Compound; Space group; Method; Calculated bandgap energy [eV]
GaAl3Sb2As2; Pmm2; HSE06 hybrid DFT; 1.22